With transition-state theory on HSE06-D3(BJ)//r2SCAN+rVV10, we obtain for the reaction O-[C4H12NSi]* + Hf(OtBu)4 → O-Hf(OtBu)3* + [C4H12NSi]OtBu (Hf(OtBu)4 = tetrakis(tert-butoxo)hafnium) at a full inhibitor layer of bis(dimethylamino)dimethylsilane (bound by SiMe2(NMe2)2 + H* → SiC4H12N* + C2H7N; 2.1 per nm²), less one molecule per cell, on amorphous SiO₂ surface with an OH density of 4.1 nm⁻² (1.45 nm² cell, gas at 10 Pa) (remark: not checked against measurements; crowded by its periodic images; from a constrained structure, not a true saddle; one patch of a glass that a learned potential made; the reference layer relaxed to a lower form; the slab has a lower form; with estimated vibrations) a base-10 logarithm of the per-site net rate in s⁻¹ at 150 °C, assuming no competing reactions of -18.0, a base-10 logarithm of the per-site net rate in s⁻¹ at 250 °C, assuming no competing reactions of -15.6 and a base-10 logarithm of the per-site net rate in s⁻¹ at 350 °C, assuming no competing reactions of -14.0.